[transition-state theory on HSE06-D3(BJ)//r2SCAN+rVV10] amorphous SiO₂ surface bearing 4.1 OH groups per nm², reaction O-H* + Ru(dmbd)(CO)3 → O-Ru(CO)3(dmbd·H)* (Ru(dmbd)(CO)3 = tricarbonyl(2,3-dimethylbutadiene)ruthenium) at a full inhibitor layer of bis(dimethylamino)dimethylsilane (bound by SiMe2(NMe2)2 + H* → SiC4H12N* + C2H7N; 2.1 per nm²), less one molecule per cell,, 1.45 nm² slab cell, gas phase at 10 Pa (remark: not checked against measurements; one patch of a glass that a learned potential made; the reference layer relaxed to a lower form; the slab has a lower form; with estimated vibrations): common logarithm of the net per-site reaction rate in s⁻¹ at 150 °C, competition from other reactions ignored = -21.6, common logarithm of the net per-site reaction rate in s⁻¹ at 250 °C, competition from other reactions ignored = -18.1, common logarithm of the net per-site reaction rate in s⁻¹ at 350 °C, competition from other reactions ignored = -16.0